First-principles data

| crystal | case | theory | remark | result |
|---|---|---|---|---|
| amorphous ternary oxide containing gallium and zinc in a mole ratio of 5 to 1 | O atom (neighbours Ga at 1.84 Å (which has 4 O), Ga at 1.89 Å (3 O), Ga at 1.94 Å (5 O); 2.78 Å from the defect) at an O vacancy (charge +1; the missing O was bonded to 3 Ga; nearest metals Ga at 1.6 Å, Ga at 2.3 Å, Ga at 2.5 Å, Ga at 2.9 Å and Ga at 3.3 Å) | LAK on r2SCAN geometries | a learned potential made the glass; it may ionize in a larger cell; this form is never the stable one in HSE06 | net s spin on the atom (in its PAW sphere) 0.007 electrons; net p spin on the atom (in its PAW sphere) 0.031 electrons |
| amorphous In-Ga-Zn oxide (In:Ga:Zn = 1:1:2) | In atom (neighbours O at 2.07, 2.16, 2.17, 2.26 and 2.26 Å; nearest metal Ga at 2.91 Å; 3.69 Å from the defect) at an O vacancy holding one H (charge 0; as H on metal; the missing O was bonded to 1 In and 2 Zn; nearest metals Zn at 1.8 Å, Zn at 2.2 Å, Zn at 2.8 Å, In at 3.0 Å and Zn at 3.3 Å) | r2SCAN meta-GGA | a learned potential made the glass; it may ionize in a larger cell; this form is never the stable one in HSE06 | net s spin on the atom (in its PAW sphere) 0.033 electrons; net p spin on the atom (in its PAW sphere) 0.025 electrons; net d spin on the atom (in its PAW sphere) 0.009 electrons |
| amorphous ternary oxide containing indium and gallium in a mole ratio of 1 to 1 | In atom (neighbours O at 2.14, 2.15, 2.16, 2.18, 2.18 and 2.23 Å; nearest metal Ga at 3.04 Å; 4.71 Å from the defect) at an O vacancy (charge +1; the missing O was bonded to 2 In and 1 Ga; nearest metals Ga at 1.7 Å, In at 1.9 Å, In at 2.7 Å, Ga at 3.1 Å and Ga at 3.3 Å) | r2SCAN meta-GGA | a learned potential made the glass; this form is never the stable one in HSE06 | net s spin on the atom (in its PAW sphere) 0.002 electrons; net p spin on the atom (in its PAW sphere) 0.002 electrons; net d spin on the atom (in its PAW sphere) 0.001 electrons |
| InGaZnO4 in a low-density amorphous state at 5.53 g/cm³ | Ga atom (neighbours O at 1.80, 1.81 and 1.82 Å; nearest metal Zn at 2.96 Å; 1.92 Å from the defect) at an O vacancy (charge +1; the missing O was bonded to 2 In, 1 Ga and 1 Zn; nearest metals Zn at 1.7 Å, Ga at 1.9 Å, In at 2.3 Å, In at 2.7 Å and Zn at 3.8 Å) | LAK on r2SCAN geometries | a learned potential made the glass; this form is never the stable one in HSE06 | net s spin on the atom (in its PAW sphere) 0.007 electrons; net p spin on the atom (in its PAW sphere) 0.028 electrons; net d spin on the atom (in its PAW sphere) 0.014 electrons |
| amorphous mixed oxide of indium, gallium and zinc in the atomic proportions 1:4:1 | In atom (neighbours O at 2.13, 2.14, 2.15 and 2.20 Å; nearest metal Ga at 3.12 Å; 1.36 Å from the defect) at an O vacancy (charge +1; the missing O was bonded to 1 In and 2 Ga; nearest metals In at 1.4 Å, Ga at 1.8 Å, Ga at 3.2 Å, Ga at 3.3 Å and Ga at 3.4 Å) | r2SCAN meta-GGA | a learned potential made the glass; this form is never the stable one in HSE06 | net s spin on the atom (in its PAW sphere) 0.064 electrons; net p spin on the atom (in its PAW sphere) 0.053 electrons; net d spin on the atom (in its PAW sphere) 0.012 electrons |
| amorphous In-Ga oxide (In:Ga = 1:5) | Ga atom (neighbours O at 1.83, 1.88, 1.97, 2.01 and 2.04 Å; H at 2.05 Å; nearest metal Ga at 2.98 Å; 2.03 Å from the defect) at an O vacancy holding one H (charge 0; as H on metal; the missing O was bonded to 3 Ga; nearest metals Ga at 1.8 Å, Ga at 2.0 Å, Ga at 2.7 Å, Ga at 3.1 Å and Ga at 3.4 Å) | r2SCAN meta-GGA | a learned potential made the glass; this form is never the stable one in HSE06 | net s spin on the atom (in its PAW sphere) 0.005 electrons; net p spin on the atom (in its PAW sphere) 0.005 electrons; net d spin on the atom (in its PAW sphere) 0.002 electrons |
| amorphous mixed oxide of indium, gallium and zinc in the atomic proportions 1:2:1 | O atom (neighbours Ga at 1.91 Å (which has 3 O), In at 2.16 Å (6 O), In at 2.26 Å (5 O); 2.95 Å from the defect) at an O vacancy (charge +1; the missing O was bonded to 1 In, 2 Ga and 1 Zn; nearest metals Ga at 1.8 Å, In at 1.9 Å, Ga at 2.5 Å, Zn at 2.6 Å and Ga at 3.8 Å) | LAK on r2SCAN geometries | a learned potential made the glass; this form is never the stable one in HSE06 | net s spin on the atom (in its PAW sphere) 0.006 electrons; net p spin on the atom (in its PAW sphere) 0.073 electrons |
| amorphous mixed oxide of indium, gallium and zinc in the atomic proportions 1:3:2 | H atom (neighbours Zn at 1.68 Å (which has 3 O), Ga at 1.73 Å (3 O); nearest O at 2.58 and 2.83 Å) at an O vacancy holding one H (charge 0; as H on metal; the missing O was bonded to 2 Ga and 1 Zn; nearest metals Ga at 1.6 Å, Ga at 1.9 Å, Zn at 2.2 Å, Ga at 3.2 Å and Ga at 3.3 Å) | HSE06 on r2SCAN geometries | a learned potential made the glass; this form is never the stable one in HSE06 | net s spin on the atom (in its PAW sphere) 0.056 electrons |
| amorphous ternary oxide containing gallium and zinc in a mole ratio of 1 to 1 | O atom (neighbours Ga at 1.88 Å (which has 3 O), Ga at 1.91 Å (4 O), Zn at 2.11 Å (4 O); 2.83 Å from the defect) at an O vacancy holding one H (charge 0; as H on metal; the missing O was bonded to 1 Ga and 3 Zn; nearest metals Zn at 2.0 Å, Zn at 2.0 Å, Ga at 2.0 Å, Zn at 2.1 Å and Zn at 3.6 Å) | r2SCAN meta-GGA | a learned potential made the glass; this form is never the stable one in HSE06 | net s spin on the atom (in its PAW sphere) 0.011 electrons; net p spin on the atom (in its PAW sphere) 0.088 electrons |
| amorphous In-Zn oxide (In:Zn = 2:1) | In atom (neighbours O at 2.07, 2.15, 2.20, 2.20, 2.24 and 2.29 Å; nearest metal In at 3.00 Å; 3.66 Å from the defect) at an O vacancy (charge +1; the missing O was bonded to 2 In and 2 Zn; nearest metals In at 1.8 Å, Zn at 2.3 Å, Zn at 2.6 Å, In at 2.6 Å and Zn at 3.3 Å) | LAK on r2SCAN geometries | a learned potential made the glass; it may ionize in a larger cell; this form is never the stable one in HSE06 | net s spin on the atom (in its PAW sphere) 0.003 electrons; net p spin on the atom (in its PAW sphere) 0.003 electrons; net d spin on the atom (in its PAW sphere) 0.001 electrons |
| amorphous mixed oxide of indium, gallium and zinc in the atomic proportions 2:1:1 | In atom (neighbours O at 2.04, 2.14, 2.15, 2.33 and 2.38 Å; nearest metal Ga at 3.22 Å; 4.68 Å from the defect) at interstitial H (charge 0; as H on metal; nearest metals In at 1.9 Å, Ga at 2.5 Å, In at 3.0 Å, Zn at 3.2 Å and In at 3.3 Å) | LAK on r2SCAN geometries | a learned potential made the glass; the structure isn't a minimum in HSE06; this form is never the stable one in HSE06 | net s spin on the atom (in its PAW sphere) -0.002 electrons; net p spin on the atom (in its PAW sphere) -0.001 electrons; net d spin on the atom (in its PAW sphere) 0.001 electrons |
| amorphous mixed oxide of indium, gallium and zinc in the atomic proportions 4:1:1 | O atom (neighbours Ga at 1.83 Å (which has 4 O), In at 2.10 Å (3 O), In at 2.32 Å (5 O); 3.21 Å from the defect) at an O vacancy (charge +1; the missing O was bonded to 2 In and 1 Ga; nearest metals In at 1.5 Å, Ga at 2.6 Å, In at 2.7 Å, Zn at 3.2 Å and In at 4.7 Å) | LAK on r2SCAN geometries | a learned potential made the glass; this form is never the stable one in HSE06 | net s spin on the atom (in its PAW sphere) 0.005 electrons; net p spin on the atom (in its PAW sphere) 0.059 electrons |
| amorphous ternary oxide containing gallium and zinc in a mole ratio of 1 to 5 | O atom (neighbours Zn at 1.94 Å (which has 4 O), Zn at 1.97 Å (3 O), Zn at 2.04 Å (4 O), Zn at 2.06 Å (4 O); 3.19 Å from the defect) at an O vacancy holding one H (charge 0; as H on metal; the missing O was bonded to 4 Zn; nearest metals Zn at 1.9 Å, Zn at 1.9 Å, Zn at 1.9 Å, Zn at 2.7 Å and Zn at 2.9 Å) | r2SCAN meta-GGA | a learned potential made the glass; it may ionize in a larger cell; this form is never the stable one in HSE06 | net s spin on the atom (in its PAW sphere) 0.005 electrons; net p spin on the atom (in its PAW sphere) 0.039 electrons |
| amorphous mixed oxide of indium, gallium and zinc in the atomic proportions 3:2:1 | Zn atom (neighbours O at 1.92, 2.00, 2.01 and 2.05 Å; nearest metal Ga at 2.99 Å; 2.05 Å from the defect) at an O vacancy holding one H (charge 0; as H on metal; the missing O was bonded to 1 Ga and 3 Zn; nearest metals Zn at 1.7 Å, Ga at 1.8 Å, Zn at 2.0 Å, In at 3.2 Å and Ga at 3.5 Å) | r2SCAN meta-GGA | a learned potential made the glass; this form is never the stable one in HSE06 | net s spin on the atom (in its PAW sphere) -0.002 electrons; net p spin on the atom (in its PAW sphere) -0.001 electrons; net d spin on the atom (in its PAW sphere) 0.006 electrons |
| a-Ga2O3 | Ga atom (neighbours O at 1.83, 1.90, 2.00 and 2.03 Å; nearest metal Ga at 2.74 Å; 1.71 Å from the defect) at an O vacancy (charge +1; the missing O was bonded to 3 Ga; nearest metals Ga at 1.7 Å, Ga at 1.7 Å, Ga at 1.8 Å, Ga at 3.7 Å and Ga at 3.7 Å) | LAK on r2SCAN geometries | a learned potential made the glass; this form is never the stable one in HSE06 | net s spin on the atom (in its PAW sphere) 0.056 electrons; net p spin on the atom (in its PAW sphere) 0.050 electrons; net d spin on the atom (in its PAW sphere) 0.013 electrons |
| amorphous In-Ga-Zn oxide (In:Ga:Zn = 2:1:3) | In atom (neighbours O at 2.05, 2.06, 2.11, 2.23 and 2.63 Å; nearest metal In at 3.30 Å; 7.67 Å from the defect) at an O vacancy holding one H (charge 0; as H on metal; the missing O was bonded to 3 In and 1 Zn; nearest metals In at 2.0 Å, In at 2.1 Å, Zn at 2.4 Å, Zn at 3.2 Å and Zn at 3.2 Å) | r2SCAN meta-GGA | a learned potential made the glass; it may ionize in a larger cell; this form is never the stable one in HSE06 | net s spin on the atom (in its PAW sphere) 0.003 electrons; net p spin on the atom (in its PAW sphere) 0.000 electrons; net d spin on the atom (in its PAW sphere) 0.000 electrons |